{"compound": "As2OSeS", "space_group": "C2/m", "method": "DFT-LDA", "conduction-band effective mass [m_0]": 0.35}
{"compound": "SbSe", "space_group": "P-3m1", "system": "chlorine-on-selenium substitution (site 3 of 3), 1 in every 24 substituted", "method": "rVV10", "calculated HOMO-LUMO gap [eV]": 0.000}
{"compound": "V2MnRu3", "space_group": "P4/mmm", "method": "r²SCAN", "remark": "not the ground state", "lowest optical-branch frequency at the BZ center (negative for an imaginary mode) [cm-1]": 120.2}
{"compound": "ZrMo2Se4Te2", "space_group": "Cm", "method": "rVV10", "N(E) within ~0.2 eV of E_F [states/eV per atom]": 0.539}
{"compound": "LaZnGa3", "system": "thin film exposing the (100) face, thickness ~9 Å, Tl replacing the outermost Ga atoms", "method": "AM05", "remark": "doubtful", "N(E) within ~0.2 eV of E_F [states/eV per atom]": 0.371}
{"compound": "(11-20) Ca4PdAu2Ag surface", "space_group": "R-3m", "system": "10.1 Å thick", "method": "r²SCAN", "N(E) within ~0.2 eV of E_F [states/eV per atom]": 0.591}
{"compound": "LaFeAl2O6", "space_group": "R3", "method": "r2SCAN+rVV10", "remark": "not the ground state", "maximum site-projected spin moment [Bohr magnetons]": 4.024}
{"compound": "Ta5CN4", "space_group": "P-6m2", "system": "neutral vacancy on the carbon sublattice, simulation box of 40 atoms", "method": "GGA-PBEsol", "N(E) within ~0.4 eV of E_F [states/eV per atom]": 0.247}
{"compound": "(10-10) NiAuSn6 surface", "space_group": "R-3", "system": "5.5 Å thick", "method": "GGA-PBEsol", "remark": "doubtful", "N(E) within ~0.2 eV of E_F [states/eV per atom]": 0.473}
{"compound": "(010) CaH2F4 surface", "space_group": "Fddd", "system": "7.5 Å thick", "method": "DFT-LDA", "remark": "doubtful: it includes the strain energy of another functional's geometry", "E_surf [J m-2]": 0.66}
{"compound": "ZnSiO3", "space_group": "Pnc2", "system": "(010) surface, 14.4 Å film", "method": "HSE", "VBM depth below vacuum [eV]": 7.78}
{"compound": "InSb-I", "system": "gadolinium-on-indium substitution, 1 in every 16 substituted", "method": "r²SCAN", "cell spin magnetic moment [Bohr magnetons]": 7, "maximum site-projected spin moment [Bohr magnetons]": 6.851}
{"compound": "Ba2AuAg3Sn4", "space_group": "P-4m2", "system": "indium-on-gold substitution, 1 in every 4 substituted", "method": "GGA-PBEsol", "N(E) within ~0.4 eV of E_F [states/eV per atom]": 0.446}
{"compound": "LaRhSn5", "space_group": "P4/mmm", "system": "antimony-on-tin substitution (11-fold site), 1 in every 20 substituted", "method": "GGA-PBEsol", "N(E) within ~0.4 eV of E_F [states/eV per atom]": 0.475}
{"compound": "Zr3Ir2NiZn2Ga", "space_group": "Cm", "system": "hafnium-on-zirconium substitution (site 1 of 2), 1 in every 9 substituted", "method": "vdW-DF3-opt1", "N(E) within ~0.4 eV of E_F [states/eV per atom]": 0.641}
{"compound": "AgAl2In3Se8", "space_group": "P-4", "method": "rVV10", "remark": "doubtful: it includes the strain energy of another functional's geometry", "formation energy [eV atom⁻¹]": -0.57}